Relaxed structures from a DFT study of N on O's site at the threading edge (a-type) dislocation in ZnO (P63mc)

They can include metastable forms and reference structures, such as a clean host or a free molecule. Learned potentials proposed many of the starting structures, and made any amorphous part.

The defect in the dipole's cell (NO339Zn340, charge -1), relaxed in r2SCAN:
680
Lattice="27.3351 0 0 1.646 28.0585 -0.0001 0 0 10.4225" pbc="T T T"
Zn 6.288 9.142 0.016
Zn 9.197 9.25 0.003
Zn 7.693 12.098 0.009
Zn 6.132 14.891 0.004
Zn 9.259 14.923 0.006
Zn 4.551 17.685 0
Zn 10.83 17.731 0.005
Zn 7.685 17.759 0.006
Zn 6.05 20.54 0.001
Zn 12.473 20.506 -0.001
Zn 9.268 20.558 0.003
O 9.187 9.283 1.944
O 21.361 14.14 1.932
O 24.422 14.161 1.932
O 18.348 14.363 1.943
O 27.421 14.427 1.944
O 22.89 16.925 1.89
O 19.927 17.172 1.911
O 25.847 17.221 1.913
O 16.943 17.43 1.948
O 1.496 17.509 1.949
O 21.552 20.048 1.897
O 24.218 20.064 1.902
O 18.656 20.26 1.93
O 27.133 20.3 1.93
O 19.589 0.194 1.984
O 22.965 0.185 1.984
O 16.195 0.306 1.985
O 26.378 0.279 1.985
O 2.5 0.459 1.988
O 12.764 0.501 1.989
O 5.944 0.636 1.995
O 9.344 0.653 1.996
O 21.284 2.896 1.983
O 24.659 2.92 1.984
O 0.737 3.028 1.987
O 17.915 2.953 1.984
O 14.52 3.089 1.986
O 4.192 3.227 1.994
O 11.084 3.304 1.995
O 7.647 3.45 2.009
O 22.962 5.633 1.979
O 19.633 5.658 1.979
O 26.307 5.686 1.98
O 2.358 5.826 1.984
O 16.298 5.755 1.98
O 12.921 5.925 1.982
O 5.81 6.109 1.998
O 9.458 6.231 2.002
O 21.327 8.447 1.968
O 18.154 8.535 1.969
O 24.515 8.461 1.968
O 27.672 8.582 1.968
O 15.038 8.702 1.969
O 3.4 8.803 1.966
O 12.017 8.916 1.96
O 6.258 9.189 1.96
O 19.801 11.343 1.956
O 22.9 11.281 1.954
O 25.989 11.378 1.956
O 16.752 11.534 1.96
O 1.676 11.617 1.959
O 13.745 11.749 1.962
O 4.627 11.929 1.958
O 10.796 12.024 1.955
O 7.69 12.113 1.963
O 15.346 14.59 1.957
O 3.07 14.71 1.956
O 12.349 14.81 1.961
O 6.129 14.897 1.966
O 9.26 14.928 1.967
O 13.92 17.613 1.96
O 4.557 17.686 1.963
O 10.828 17.732 1.968
O 7.687 17.758 1.97
O 2.884 20.448 1.955
O 15.603 20.399 1.953
O 6.06 20.533 1.968
O 12.461 20.503 1.966
O 9.267 20.552 1.971
O 21.155 22.785 1.993
O 24.68 22.801 1.985
O 17.683 23.006 1.967
O 28.169 23.032 1.965
O 4.245 23.195 1.974
O 14.297 23.174 1.973
O 7.607 23.272 1.979
O 10.95 23.264 1.979
O 22.916 25.506 1.977
O 19.523 25.582 1.981
O 26.326 25.584 1.979
O 2.454 25.772 1.98
O 16.084 25.779 1.981
O 5.891 25.934 1.985
O 12.673 25.938 1.985
O 9.287 25.991 1.988
Zn 22.891 18.755 2.472
Zn 20.051 19.025 2.534
Zn 25.74 19.074 2.545
Zn 22.91 21.638 2.464
Zn 19.391 22.018 2.525
Zn 26.45 22.072 2.525
Zn 19.587 2.067 2.601
Zn 22.975 2.058 2.602
Zn 16.189 2.185 2.602
Zn 26.386 2.156 2.603
Zn 2.504 2.341 2.605
Zn 12.758 2.386 2.605
Zn 5.965 2.528 2.608
Zn 9.337 2.546 2.609
Zn 17.945 4.824 2.604
Zn 21.291 4.765 2.604
Zn 24.643 4.79 2.605
Zn 0.69 4.9 2.606
Zn 14.575 4.962 2.603
Zn 4.132 5.098 2.61
Zn 11.14 5.179 2.611
Zn 7.648 5.353 2.615
Zn 19.716 7.522 2.606
Zn 22.924 7.499 2.606
Zn 26.127 7.546 2.607
Zn 16.545 7.609 2.606
Zn 1.942 7.658 2.608
Zn 13.447 7.74 2.605
Zn 4.981 7.841 2.611
Zn 10.454 7.927 2.607
Zn 21.333 10.306 2.601
Zn 24.474 10.319 2.601
Zn 18.216 10.393 2.602
Zn 27.579 10.438 2.603
Zn 15.172 10.56 2.602
Zn 3.266 10.658 2.6
Zn 12.167 10.765 2.597
Zn 6.212 11.026 2.62
Zn 9.223 11.107 2.615
Zn 22.899 13.134 2.585
Zn 19.786 13.195 2.588
Zn 26.006 13.231 2.587
Zn 16.77 13.395 2.591
Zn 1.676 13.476 2.59
Zn 13.769 13.608 2.596
Zn 4.658 13.776 2.607
Zn 10.77 13.865 2.61
Zn 7.703 13.95 2.618
Zn 21.333 15.982 2.562
Zn 24.461 16.005 2.562
Zn 18.354 16.222 2.574
Zn 27.431 16.286 2.575
Zn 15.37 16.452 2.591
Zn 3.081 16.565 2.598
Zn 6.141 16.748 2.611
Zn 12.34 16.661 2.604
Zn 9.251 16.779 2.613
Zn 17.094 19.291 2.581
Zn 1.375 19.369 2.584
Zn 4.487 19.545 2.598
Zn 14.01 19.473 2.594
Zn 7.666 19.619 2.605
Zn 10.854 19.591 2.603
Zn 15.965 22.239 2.569
Zn 2.562 22.293 2.572
Zn 5.938 22.396 2.593
Zn 9.277 22.417 2.598
Zn 12.609 22.364 2.591
Zn 21.21 24.646 2.574
Zn 24.629 24.658 2.57
Zn 17.764 24.869 2.584
Zn 28.092 24.894 2.584
Zn 14.347 25.045 2.594
Zn 4.204 25.066 2.594
Zn 7.6 25.143 2.602
Zn 10.97 25.135 2.601
Zn 22.921 27.378 2.595
Zn 19.516 27.458 2.595
Zn 26.334 27.458 2.595
Zn 2.454 27.649 2.599
Zn 16.084 27.658 2.598
Zn 5.904 27.815 2.603
Zn 12.669 27.82 2.603
Zn 9.294 27.87 2.608
Zn 7.753 8.357 2.788
O 22.894 18.731 4.428
O 22.901 13.12 4.546
O 19.779 13.18 4.55
O 21.331 15.962 4.516
O 24.468 15.986 4.517
O 18.342 16.198 4.54
O 27.443 16.269 4.542
O 20.019 18.994 4.498
O 25.755 19.059 4.509
O 19.587 2.086 4.591
O 22.976 2.079 4.591
O 16.188 2.203 4.592
O 26.389 2.181 4.592
O 2.505 2.366 4.596
O 12.755 2.405 4.597
O 5.96 2.535 4.604
O 9.338 2.549 4.604
O 17.946 4.836 4.586
O 21.292 4.779 4.585
O 24.643 4.807 4.586
O 0.69 4.92 4.589
O 14.576 4.976 4.588
O 4.132 5.117 4.597
O 11.131 5.196 4.6
O 7.635 5.316 4.615
O 19.718 7.524 4.574
O 22.924 7.503 4.574
O 16.55 7.608 4.572
O 26.128 7.55 4.574
O 1.944 7.662 4.571
O 13.457 7.735 4.568
O 4.985 7.843 4.569
O 10.48 7.922 4.56
O 7.781 8.046 4.627
O 21.332 10.3 4.565
O 24.479 10.313 4.565
O 18.212 10.384 4.567
O 27.588 10.43 4.567
O 15.166 10.547 4.569
O 3.279 10.652 4.567
O 12.162 10.764 4.564
O 6.24 10.967 4.57
O 9.209 11.062 4.562
O 26.018 13.217 4.55
O 16.756 13.376 4.559
O 1.694 13.462 4.559
O 13.756 13.595 4.566
O 4.68 13.748 4.568
O 10.756 13.845 4.569
O 7.707 13.924 4.572
O 15.359 16.435 4.563
O 3.095 16.546 4.565
O 12.329 16.647 4.571
O 6.148 16.733 4.574
O 9.247 16.766 4.576
O 17.085 19.273 4.555
O 1.383 19.352 4.557
O 4.491 19.536 4.572
O 14.003 19.462 4.57
O 7.666 19.613 4.578
O 10.851 19.585 4.577
O 22.931 21.691 4.571
O 19.354 22.023 4.558
O 26.495 22.083 4.554
O 15.947 22.244 4.572
O 2.579 22.301 4.572
O 5.943 22.403 4.582
O 9.276 22.424 4.584
O 12.602 22.369 4.581
O 21.209 24.656 4.586
O 24.635 24.682 4.582
O 17.759 24.89 4.582
O 28.101 24.922 4.581
O 4.208 25.088 4.586
O 14.342 25.062 4.586
O 7.601 25.161 4.59
O 10.968 25.151 4.59
O 22.921 27.396 4.592
O 19.514 27.476 4.591
O 26.338 27.483 4.59
O 2.458 27.679 4.59
O 16.081 27.679 4.591
O 5.904 27.836 4.595
O 12.667 27.836 4.595
O 9.293 27.886 4.597
Zn 22.892 16.948 5.143
Zn 19.591 0.197 5.205
Zn 22.963 0.19 5.205
Zn 16.201 0.313 5.204
Zn 26.372 0.292 5.204
Zn 2.496 0.479 5.207
Zn 12.767 0.516 5.206
Zn 5.942 0.644 5.21
Zn 9.347 0.66 5.21
Zn 21.283 2.903 5.207
Zn 24.657 2.931 5.206
Zn 0.735 3.045 5.205
Zn 17.916 2.96 5.205
Zn 14.52 3.101 5.203
Zn 4.193 3.244 5.205
Zn 11.08 3.324 5.202
Zn 7.649 3.432 5.208
Zn 22.961 5.637 5.203
Zn 19.632 5.66 5.202
Zn 26.309 5.691 5.2
Zn 2.369 5.832 5.189
Zn 16.292 5.756 5.195
Zn 12.9 5.928 5.178
Zn 5.84 6.127 5.171
Zn 9.397 6.289 5.156
Zn 21.327 8.445 5.205
Zn 18.158 8.529 5.205
Zn 24.514 8.459 5.206
Zn 27.669 8.576 5.206
Zn 15.047 8.69 5.204
Zn 3.395 8.798 5.206
Zn 12.041 8.912 5.203
Zn 6.288 9.141 5.228
Zn 9.197 9.25 5.214
Zn 19.8 11.339 5.202
Zn 22.901 11.28 5.202
Zn 25.993 11.375 5.203
Zn 16.752 11.525 5.202
Zn 1.679 11.611 5.202
Zn 13.75 11.742 5.204
Zn 4.641 11.908 5.208
Zn 10.792 12.009 5.208
Zn 7.693 12.098 5.22
Zn 21.36 14.14 5.188
Zn 24.425 14.163 5.187
Zn 18.344 14.355 5.189
Zn 27.427 14.425 5.189
Zn 15.344 14.582 5.198
Zn 3.078 14.699 5.202
Zn 12.344 14.801 5.209
Zn 6.132 14.891 5.216
Zn 9.258 14.923 5.218
Zn 19.93 17.167 5.17
Zn 25.84 17.228 5.17
Zn 16.951 17.422 5.19
Zn 1.49 17.503 5.194
Zn 13.923 17.608 5.207
Zn 4.553 17.684 5.212
Zn 10.829 17.731 5.216
Zn 7.686 17.76 5.218
Zn 21.57 19.93 5.189
Zn 24.183 20.011 5.157
Zn 18.683 20.245 5.185
Zn 27.106 20.296 5.188
Zn 15.617 20.399 5.201
Zn 2.868 20.453 5.204
Zn 6.052 20.54 5.212
Zn 12.469 20.507 5.211
Zn 9.267 20.559 5.215
Zn 21.178 22.752 5.183
Zn 24.672 22.787 5.185
Zn 17.707 23.007 5.188
Zn 28.148 23.04 5.189
Zn 4.233 23.21 5.202
Zn 14.309 23.184 5.201
Zn 7.603 23.286 5.209
Zn 10.954 23.276 5.208
Zn 22.917 25.492 5.202
Zn 19.538 25.573 5.199
Zn 26.312 25.583 5.198
Zn 2.444 25.789 5.202
Zn 16.095 25.788 5.201
Zn 5.886 25.95 5.207
Zn 9.288 26.004 5.21
Zn 12.679 25.95 5.207
O 21.363 14.15 7.142
O 24.419 14.171 7.142
O 22.888 16.955 7.085
O 19.928 17.183 7.131
O 25.844 17.231 7.132
O 21.55 20.045 7.09
O 24.211 20.067 7.078
O 18.662 20.259 7.144
O 27.127 20.303 7.145
O 19.59 0.191 7.195
O 22.964 0.182 7.195
O 16.197 0.304 7.196
O 26.377 0.278 7.196
O 2.499 0.459 7.199
O 12.764 0.501 7.2
O 5.944 0.636 7.207
O 9.344 0.653 7.207
O 21.284 2.895 7.195
O 24.659 2.919 7.195
O 0.736 3.028 7.198
O 17.916 2.952 7.195
O 14.521 3.088 7.198
O 4.191 3.227 7.205
O 11.084 3.303 7.206
O 7.647 3.45 7.22
O 22.961 5.633 7.19
O 19.634 5.659 7.19
O 26.307 5.686 7.192
O 2.357 5.827 7.195
O 16.298 5.755 7.191
O 12.921 5.925 7.194
O 5.809 6.109 7.209
O 9.459 6.231 7.213
O 21.327 8.449 7.179
O 18.155 8.537 7.18
O 24.515 8.463 7.179
O 27.671 8.584 7.18
O 15.038 8.703 7.18
O 3.399 8.804 7.178
O 12.018 8.916 7.171
O 6.258 9.19 7.171
O 9.187 9.283 7.155
O 19.802 11.347 7.167
O 22.899 11.285 7.165
O 25.988 11.383 7.167
O 16.753 11.536 7.172
O 1.675 11.618 7.171
O 13.746 11.75 7.173
O 4.626 11.929 7.169
O 10.796 12.024 7.166
O 7.69 12.113 7.174
O 18.349 14.366 7.157
O 27.42 14.431 7.156
O 15.347 14.591 7.168
O 3.069 14.71 7.168
O 12.35 14.81 7.173
O 6.128 14.897 7.177
O 9.26 14.928 7.179
O 16.945 17.43 7.158
O 1.493 17.509 7.159
O 13.922 17.614 7.172
O 4.555 17.686 7.175
O 10.829 17.732 7.18
O 7.687 17.758 7.182
O 2.881 20.447 7.168
O 15.605 20.399 7.166
O 6.059 20.532 7.18
O 12.462 20.503 7.178
O 9.267 20.551 7.183
O 21.138 22.783 7.155
O 24.703 22.804 7.154
O 17.682 23.005 7.173
O 28.172 23.032 7.173
O 4.245 23.194 7.184
O 14.297 23.174 7.184
O 7.607 23.272 7.19
O 10.95 23.264 7.19
O 22.917 25.496 7.195
O 19.525 25.578 7.191
O 26.324 25.581 7.19
O 2.454 25.772 7.19
O 16.085 25.778 7.19
O 5.891 25.933 7.196
O 12.673 25.938 7.196
O 9.287 25.991 7.199
Zn 22.896 18.773 7.744
Zn 19.588 2.065 7.813
Zn 22.974 2.056 7.814
Zn 16.19 2.183 7.813
Zn 26.386 2.155 7.815
Zn 2.504 2.34 7.817
Zn 12.758 2.386 7.816
Zn 5.965 2.528 7.82
Zn 9.337 2.545 7.82
Zn 17.945 4.823 7.815
Zn 21.291 4.765 7.816
Zn 24.643 4.79 7.816
Zn 0.69 4.9 7.817
Zn 14.576 4.962 7.814
Zn 4.131 5.098 7.821
Zn 11.14 5.178 7.822
Zn 7.648 5.353 7.826
Zn 19.716 7.523 7.817
Zn 22.924 7.499 7.817
Zn 26.127 7.546 7.818
Zn 16.546 7.61 7.817
Zn 1.941 7.659 7.819
Zn 13.447 7.74 7.817
Zn 4.98 7.841 7.822
Zn 10.454 7.927 7.818
Zn 21.333 10.308 7.812
Zn 24.473 10.322 7.812
Zn 18.218 10.395 7.814
Zn 27.577 10.441 7.813
Zn 15.173 10.56 7.814
Zn 3.265 10.658 7.811
Zn 12.167 10.765 7.808
Zn 6.211 11.026 7.831
Zn 9.223 11.107 7.826
Zn 22.898 13.139 7.796
Zn 19.79 13.2 7.799
Zn 26.001 13.237 7.798
Zn 16.772 13.396 7.804
Zn 1.673 13.478 7.803
Zn 13.77 13.608 7.807
Zn 4.657 13.776 7.818
Zn 10.77 13.865 7.821
Zn 7.703 13.95 7.829
Zn 21.345 15.994 7.772
Zn 24.448 16.017 7.771
Zn 18.356 16.223 7.792
Zn 27.427 16.29 7.791
Zn 15.372 16.452 7.803
Zn 3.078 16.566 7.81
Zn 6.14 16.748 7.822
Zn 12.341 16.661 7.816
Zn 9.251 16.779 7.824
Zn 20.049 19.031 7.779
Zn 25.728 19.086 7.771
Zn 17.095 19.291 7.794
Zn 1.371 19.368 7.797
Zn 4.485 19.545 7.81
Zn 14.01 19.473 7.807
Zn 7.665 19.619 7.816
Zn 10.855 19.591 7.815
Zn 22.914 21.644 7.783
Zn 19.387 22.024 7.76
Zn 26.458 22.078 7.765
Zn 15.964 22.24 7.783
Zn 2.563 22.294 7.787
Zn 5.938 22.396 7.804
Zn 9.277 22.417 7.809
Zn 12.609 22.364 7.802
Zn 21.21 24.629 7.796
Zn 24.631 24.646 7.797
Zn 17.765 24.868 7.795
Zn 28.093 24.894 7.796
Zn 14.347 25.044 7.805
Zn 4.204 25.065 7.805
Zn 7.6 25.143 7.813
Zn 10.97 25.135 7.813
Zn 22.92 27.371 7.806
Zn 19.518 27.454 7.808
Zn 26.333 27.455 7.809
Zn 2.454 27.649 7.81
Zn 16.085 27.657 7.809
Zn 5.904 27.815 7.814
Zn 12.669 27.819 7.814
Zn 9.294 27.87 7.819
Zn 7.753 8.358 7.999
O 21.329 15.952 9.724
O 24.473 15.972 9.724
O 22.905 18.691 9.673
O 20.071 19.032 9.736
O 25.734 19.077 9.732
O 19.586 2.086 9.802
O 22.977 2.078 9.802
O 16.187 2.205 9.803
O 26.389 2.181 9.803
O 2.506 2.366 9.807
O 12.754 2.406 9.808
O 5.96 2.535 9.815
O 9.338 2.549 9.815
O 17.946 4.837 9.797
O 21.292 4.778 9.796
O 24.643 4.806 9.797
O 0.69 4.92 9.8
O 14.576 4.977 9.799
O 4.133 5.117 9.808
O 11.131 5.197 9.811
O 7.635 5.317 9.827
O 19.717 7.524 9.785
O 22.924 7.502 9.785
O 26.128 7.55 9.785
O 16.55 7.609 9.783
O 1.945 7.662 9.782
O 13.458 7.737 9.78
O 4.985 7.844 9.78
O 10.48 7.923 9.771
O 7.781 8.047 9.839
O 21.331 10.299 9.776
O 24.479 10.312 9.776
O 18.212 10.383 9.777
O 27.589 10.429 9.777
O 15.168 10.55 9.781
O 3.279 10.653 9.778
O 12.163 10.765 9.776
O 6.239 10.968 9.782
O 9.209 11.062 9.773
O 22.901 13.116 9.757
O 19.777 13.178 9.76
O 26.021 13.213 9.76
O 16.761 13.382 9.772
O 1.691 13.464 9.771
O 13.758 13.597 9.778
O 4.679 13.749 9.78
O 10.757 13.845 9.78
O 7.707 13.925 9.784
O 18.358 16.212 9.756
O 27.436 16.276 9.757
O 15.367 16.439 9.774
O 3.09 16.549 9.776
O 12.333 16.648 9.783
O 6.146 16.734 9.786
O 9.248 16.766 9.787
O 17.103 19.278 9.767
O 1.375 19.355 9.768
O 4.488 19.537 9.783
O 14.011 19.463 9.782
O 7.665 19.613 9.79
O 10.853 19.585 9.789
N 22.911 21.669 9.798
O 19.345 22.05 9.778
O 26.494 22.103 9.779
O 15.945 22.247 9.784
O 2.58 22.304 9.785
O 5.943 22.403 9.793
O 9.276 22.423 9.796
O 12.601 22.369 9.792
O 21.198 24.666 9.802
O 24.639 24.68 9.802
O 17.751 24.898 9.792
O 28.105 24.927 9.791
O 4.209 25.088 9.797
O 14.34 25.063 9.797
O 7.601 25.16 9.801
O 10.967 25.15 9.801
O 22.921 27.4 9.802
O 19.512 27.479 9.803
O 26.339 27.481 9.803
O 2.459 27.68 9.801
O 16.078 27.682 9.802
O 5.904 27.836 9.806
O 12.666 27.836 9.806
O 9.293 27.886 9.809
Zn 19.589 0.195 10.416
Zn 22.964 0.188 10.416
Zn 16.199 0.314 10.414
Zn 26.372 0.29 10.415
Zn 2.497 0.479 10.418
Zn 12.765 0.517 10.417
Zn 5.942 0.645 10.421
Zn 9.347 0.66 10.421
Zn 21.283 2.902 10.418
Zn 24.657 2.93 10.417
Zn 0.735 3.044 10.416
Zn 17.916 2.96 10.416
Zn 14.52 3.102 10.414
Zn 4.193 3.245 10.417
Zn 11.079 3.325 10.414
Zn 7.649 3.433 10.419
Zn 22.96 5.636 10.414
Zn 19.632 5.66 10.413
Zn 26.309 5.691 10.411
Zn 2.369 5.832 10.4
Zn 16.292 5.756 10.406
Zn 12.9 5.929 10.389
Zn 5.84 6.127 10.382
Zn 9.397 6.29 10.367
Zn 21.326 8.444 10.416
Zn 18.158 8.529 10.416
Zn 24.514 8.457 10.417
Zn 27.67 8.575 10.417
Zn 15.048 8.692 10.415
Zn 3.395 8.799 10.417
Zn 12.041 8.913 10.414
Zn 19.799 11.338 10.413
Zn 22.901 11.277 10.413
Zn 25.994 11.373 10.414
Zn 16.754 11.53 10.412
Zn 1.678 11.613 10.412
Zn 13.75 11.743 10.415
Zn 4.64 11.909 10.419
Zn 10.793 12.01 10.419
Zn 21.359 14.135 10.399
Zn 24.428 14.155 10.399
Zn 18.35 14.367 10.398
Zn 27.423 14.431 10.398
Zn 15.347 14.584 10.41
Zn 3.076 14.701 10.413
Zn 12.346 14.801 10.42
Zn 22.893 16.924 10.367
Zn 19.955 17.196 10.371
Zn 25.823 17.241 10.371
Zn 16.96 17.427 10.403
Zn 1.484 17.507 10.406
Zn 13.928 17.608 10.418
Zn 21.632 20.063 10.354
Zn 24.164 20.082 10.355
Zn 18.705 20.263 10.392
Zn 27.096 20.311 10.392
Zn 15.629 20.399 10.411
Zn 2.863 20.454 10.413
Zn 21.275 22.741 10.394
Zn 24.552 22.755 10.391
Zn 17.708 23.013 10.4
Zn 28.143 23.044 10.401
Zn 4.233 23.21 10.414
Zn 14.308 23.185 10.413
Zn 7.604 23.285 10.42
Zn 10.954 23.276 10.42
Zn 22.916 25.491 10.403
Zn 19.533 25.571 10.408
Zn 26.311 25.573 10.407
Zn 2.446 25.79 10.413
Zn 16.09 25.791 10.413
Zn 5.887 25.95 10.419
Zn 9.287 26.004 10.421
Zn 12.677 25.951 10.418
